## Au self-diffusion along the Σ7 (321)[-111] symmetric tilt grain boundary in fcc Au
r2SCAN results
remark: this method missed its lab check
activation energy for Au vacancy migration along [-111]: 0.20 eV
activation energy for Au vacancy migration along [1-45]: 0.37 eV
E<sub>m</sub> of the Au self-interstitial along [-111]: 0.33 eV